DFT results

- LaAlO3 [Imma]: PBE+D3 mh* (harmonic average over directions) 1.560 m_e
- Mg6S5Se [P3m1], -2% biaxial strain in the (10-10) plane: PBEsol mh* (harmonic average over directions) 0.697 m_e, strain energy 4.419 meV/atom, average in-plane stress (σxx + σyy)/2 (tensile > 0) -1.515 GPa
- Mo4S3Se4Te [P3m1]: r²SCAN mh* (harmonic average over directions) 1.136 m_e
- Hf3TiO8 [P-4m2], on the lattice of Hf3ZrO8: r²SCAN mh* (harmonic average over directions) 1.541 m_e
- SrFe2P4O14 [P-1], +3% biaxial strain in the (001) plane: rSCAN (remark: not the ground state) mh* (harmonic average over directions) 1.831 m_e, highest spin magnetic moment among all atomic sites 4.208 Bohr magnetons
- ordered Hf0.25Zr0.75O2 [I-42m], at 12 GPa: PBE mh* (harmonic average over directions) 1.060 m_e
- ordered W0.5Mo0.5S2 [P-3m1]: GLLB-SC mh* (harmonic average over directions) 0.836 m_e
- GaAl2InO6 [R3]: GLLB-SC (remark: doubtful) mh* (harmonic average over directions) 2.059 m_e
- YScSi2O7 [C2], +1.5% biaxial strain in the (001) plane: r²SCAN (remark: doubtful) mh* (harmonic average over directions) 2.232 m_e
- Ta3N5 [Imm2], +1.5% biaxial strain in the (001) plane: PBEsol mh* (harmonic average over directions) 1.135 m_e, strain energy 8.425 meV/atom, average in-plane stress (σxx + σyy)/2 (tensile > 0) 7.664 GPa
- InAlS3 [R3c]: PBE mh* (harmonic average over directions) 0.686 m_e
- AlB3N4 [Imm2], at 0.5 GPa: LDA (remark: doubtful) mh* (harmonic average over directions) 1.113 m_e
- KO3Br [R3m], -3% biaxial strain in the (0001) plane, other dimensions held: PBEsol+D3 (remark: doubtful: it relaxed to a cell whose proportions differ from the given one's by over 8%) mh* (harmonic average over directions) 0.717 m_e, strain energy 7.770 meV/atom, average in-plane stress (σxx + σyy)/2 (tensile > 0) -2.919 GPa
- InSn2NbO6 [P4/mmm]: PBEsol (remark: doubtful) mh* (harmonic average over directions) 0.660 m_e
- PdPtS4O10 [P-1]: rVV10 (remark: doubtful) mh* (harmonic average over directions) 1.005 m_e
- In2YAl3N6 [Cm], +1% biaxial strain in the (001) plane, other dimensions held: PBEsol mh* (harmonic average over directions) 1.387 m_e, strain energy 2.718 meV/atom, average in-plane stress (σxx + σyy)/2 (tensile > 0) 3.451 GPa
- Cs2LiBiBr6 [Fm-3m], +1% uniaxial strain along [111]: RPBE mh* (harmonic average over directions) 1.498 m_e
- Cs2LiIrC6N6 [Fm-3m], +3.6% biaxial strain in the (001) plane: LDA (remark: doubtful) mh* (harmonic average over directions) 2.253 m_e
- LaYAl2O6 [I-42m], -2% biaxial strain in the (001) plane: PBEsol (remark: doubtful) mh* (harmonic average over directions) 0.930 m_e
- SrMgHfTiO6 [Pmmm]: PBEsol (remark: doubtful) mh* (harmonic average over directions) 1.460 m_e
- MoO3 [Pna21], +0.75% shear strain between [001] and [010]: RPBE (remark: doubtful) mh* (harmonic average over directions) 3.553 m_e
- Cd2AgBiO4 [Pmc21]: PBEsol mh* (harmonic average over directions) 1.490 m_e
- ZrS2 [I-42d]: AM05 (remark: doubtful) mh* (harmonic average over directions) 1.819 m_e
- MgGaAlO4 [Imma], +3% biaxial strain in the (001) plane, other dimensions held: PBEsol mh* (harmonic average over directions) 1.633 m_e, strain energy 20.13 meV/atom, average in-plane stress (σxx + σyy)/2 (tensile > 0) 10.48 GPa